Calculated properties

According to HSEsol, a (100) slab of copper(II) molybdate-III (4.6 Å film) (remark: not the ground state; doubtful: this k-mesh is coarse for a metal) has an ionization energy of 6.16 eV.
At the DFT-r2SCAN level, a nanosheet of In2Ga2S3Se shows a lattice constant a of 3.772 Å, a lattice constant b of 6.549 Å and a height between the outermost atoms of 5.013 Å.
At the DFT-r2SCAN level, a (100) slab of orthorhombic LaSc2Ga4 (Immm) (6.1 Å film) shows a calculated band gap of 0.00 eV.
At the DFT-r2SCAN level, a neutral Pb antisite on the Fe site in rhombohedral LiFePb2O6 (R3) (40-atom cell) shows a mean outward shift of the defect site's first shell of neighbours of 0.253 Å and a largest shift of a host atom of 0.328 Å.
According to PET-OMat-S (machine-learned potential), WCoNi2 (I4/mmm) has an elastic constant C44 of 149.6 GPa, a Poisson's ratio (Hill average) of 0.301, a longitudinal speed of sound in a polycrystal of 5.555 km/s, a transverse speed of sound in a polycrystal of 2.964 km/s and an elastic Debye temperature of 433.2 K.
At the r²SCAN+rVV10 level, Pd substituting for Cu in stannite Cu2HgGeS4 (I-42m) (1 in 8) shows a substitution energy of 1.09 eV.
At the r²SCAN+D3(BJ) level, trigonal Sr2TeI2 (P-3m1) shows a calculated widest gap near the Fermi level of 3.133 eV and a calculated gap between filled and empty levels of 3.133 eV.
At the DFT-HSE06 level, a neutral Ru antisite on the Mo site (site 2 of 2) in trigonal NbMo2RuN4 (P3m1) (32-atom cell, from the pure elements) (remark: doubtful: it includes the strain energy of another functional's geometry) shows a formation energy of 2.12 eV.
At the rev-vdW-DF2 level, Cu substituting for Pd (site 2 of 3) in Lu3Pd4 (R-3) (1 in 16) shows a density of states within about 0.4 eV of the Fermi level of 0.498 states/eV per atom.
According to DFT-HSE06, a neutral vacancy on the Cu sublattice in tetragonal IrCu2Al9 (P4/mmm) (48-atom cell, from the pure elements) (remark: doubtful: it includes the strain energy of another functional's geometry) has a formation energy of 0.69 eV.
At the DSH level, a neutral Mg vacancy in MgSe2 (Pnnm) (24-atom cell) shows a calculated widest gap near the Fermi level of 1.960 eV, a calculated gap between filled and empty levels of 0.000 eV and a largest spin moment on one atom of 0.000 μB.
At the r²SCAN+D3(BJ) level, a Mo-for-Hf substitution (site 1 of 3) in monoclinic Hf5C4N (C2/m) (1 in 15) shows a substitution energy of 3.11 eV.
According to DFT-r2SCAN, monoclinic La3AgO6 (P2/m) has a lattice constant a of 3.979 Å, a lattice constant b of 5.754 Å, a lattice constant c of 6.978 Å and a β of the conventional cell of 104.2 °.
At the BEEF-vdW level, an As-for-O substitution in orthorhombic ZnAlNO (Pmc21) (1 in 8) shows a net spin moment of the cell of 0.999 μB and a largest spin moment on one atom of 0.280 μB.
At the GAM level, the (001) surface of CaNi4Sn6 (I-42m) (9.4 Å film) (remark: doubtful: it includes the strain energy of another functional's geometry) shows a surface energy of 0.45 J/m².
At the r²SCAN+rVV10 level, the (101) surface of Tl2MnCl2Br4 (I4/mmm) (5.7 Å film) shows an ionization energy of 6.87 eV.